amorphous SiO2 of low density, one H2 molecule, at one cell's lowest site, centred 3.14 Å from the nearest atom of the undisturbed glass, closest contact H to O 2.87 Å
functional: r2SCAN+rVV10
remark: not checked against measurements; the glass is a bond-switching model
solution energy E_sol (gas-phase reference, negative = bound): -0.11 eV
ZPE correction to E_sol: 0.05 eV

reaction Co(acac)3* → Co(acac)2* + acac* on Co/Si-terminated CoSi(100), acac: acetylacetonate
functional: r2SCAN+rVV10//rev-vdW-DF2
remark: the same calculation in rev-vdW-DF2 missed its lab check; the energy of spin polarization is rev-vdW-DF2's; may be too high, as its change with spin is borrowed; no saddle, and the path may rise further; the slab's lower magnetic state isn't used
ΔE_max of the proposed path vs. adsorbed reactant: 1.22 eV
apparent activation energy along the proposed path, relative to the reactant in the gas phase: -1.33 eV

a-In–Ga–Zn–O with cation ratio In:Ga:Zn = 4:2:3, O atom (bonded to 2 In and 2 Zn; 2.67 Å from the defect) at an O vacancy holding one H (charge -1; as H on metal; the missing O was bonded to 2 In and 2 Zn; nearest metals In at 2.1 Å, Zn at 2.2 Å, Zn at 2.3 Å, In at 2.4 Å and In at 2.8 Å)
functional: HSE06 on r2SCAN geometries
remark: such values missed their lab check; a learned potential made the glass; it may ionize in a larger cell; metals trap two of the electrons, and in HSE06 such forms are almost never as stable as charge +1
oxygen-17 quadrupolar coupling C_Q: 3.01 MHz

vacuum-separated Hf0.5Zr0.5O2 (001) slab containing 3 cation layers and constructed from the monoclinic structure (space group P21/c), alternately stacked hafnium and zirconium planes, uncoated
functional: r2SCAN+rVV10
remark: not checked against measurements; it may have no barrier to the lower form; only metastable; the k-mesh can miss a band edge
bulk-referenced EA on the higher-vacuum-level side of the slab: 3.42 eV
χ (bulk CBM, lower-E_vac side): 3.14 eV

gaseous Hf(SiCl3)Cl2, name: dichloro(trichlorosilyl)hafnium
functional: ωB97M-V//ωB97X-D3(BJ)
remark: not checked against measurements
AEA: 2.08 eV

3-atom Ir cluster on CH3-terminated Si(111), with one CH3 per top-layer Si atom, most stable of the structures adsorbed flat
functional: r2SCAN+rVV10
remark: may include a change of the surface itself; the flat form may be barely stable, or a saddle
shortest Ir-Ir bond length in the cluster: 2.21 Å
shortest distance to a surface H atom: 2.21 Å
cluster charge by Bader (QTAIM) partitioning: -0.05 e
Σm_Hirshfeld over the cluster atoms (spin only): 1.1 Bohr magnetons
cluster–substrate binding energy excluding the relaxation of the detached cluster (positive = bound): 0.64 eV

gaseous W(OH)2, name: dihydroxotungsten
functional: ωB97X-D3(BJ)
remark: a ground state's spin is unsure
Hirshfeld partial charge on tungsten: 0.19 e
net Hirshfeld charge per coordinated OH group: -0.10 e
spin population (Hirshfeld) of the tungsten atom: 2.02
Hirshfeld spin population on each OH ligand: -0.01

amorphous In-Ga-Zn oxide (In:Ga:Zn = 2:2:1), O atom (bonded to 3 In and 1 Zn at 1.93 to 2.27 Å), defect-free, quenched sample 3
functional: r2SCAN with semicore states
remark: such values missed their lab check; a learned potential made the glass
oxygen-17 quadrupolar coupling C_Q: 1.45 MHz